Ba2Nb5O9 (space group P4/mmm) by PBEsol+DMFT → largest lasting moment of a d shell in the paramagnet 0.152 μB, largest instantaneous moment of a d shell 1.551 μB
Sr₂Bi₂O₂Te₃ (space group C2/m), (010) face, t_film = 4.2 Å by HISS+SOC (remark: doubtful: it includes the strain energy of another functional's geometry) → surface energy 0.32 J/m2
MoCo₂Al (space group P4/mmm), (110) face, t_film = 5.7 Å by MS1 → density of states within about 0.2 eV of the Fermi level 0.949 states/eV per atom
Ba₄BiI₅ (space group Immm), (100) face, t_film = 5.2 Å by BEEF-vdW → theoretical band gap 1.25 eV
SrCaU2O8 (space group P2/m), neutral U vacancy (site 1 of 2), 24-atom cell, from the pure elements by hybrid DFT (HSE06) (remark: doubtful: it includes the strain energy of another functional's geometry) → formation energy 19.24 eV
NaCd₂InS₄ (space group I-42m), (100) face, t_film = 12.1 Å by DFT (PBEsol) → surface energy 0.56 J/m2
chalcopyrite ZnGeP₂ (space group I-42d), Ag substitutional on Zn, 1 of 10 replaced by BEEF-vdW (remark: doubtful: it includes the strain energy of another functional's geometry) → substitution energy 1.69 eV
V (space group Im-3m) by r2SCAN+rVV10 → density of states within about 0.2 eV of the Fermi level 1.647 states/eV per atom, mean Fermi velocity 4.232 10⁵ m/s
RbLi₂YCl₆ (space group R-3), (11-20) face, t_film = 9.7 Å by r2SCAN+rVV10 → electron affinity 2.55 eV
Ca₂Ag₃AlSn₄ (space group P-4m2), neutral Ag vacancy (5-fold site), supercell size: 30 atoms, reference: pure elements by DFT (PBEsol) → formation energy 0.33 eV
Sr2CeO4 (space group Pbam), (100) surface, 9.1 Å film by r2SCAN+D3(BJ) → electron affinity 2.75 eV
InSb₃S₆ (space group Cmc2₁) by HSE06+D3 → theoretical smallest direct gap 2.089 eV
Hf3S4SeTe (space group Cm), sheet, 1 layer by r2SCAN+D3(BJ)-ATM → electron affinity 4.87 eV
MnCu₄In (space group P6₃mc), (10-10) face, t_film = 12.7 Å by DFT (r2SCAN) → magnetic moment 0.71 μB/atom
V₇Co (space group Im-3m), Ti substitutional on vanadium (next to 8 V), 1 of 28 replaced by DFT (PBEsol) → density of states within about 0.4 eV of the Fermi level 1.329 states/eV per atom
Rb2TeCl6 (space group I4/m), (101) surface, 11.8 Å film by DFT (PBEsol) → electron affinity 3.55 eV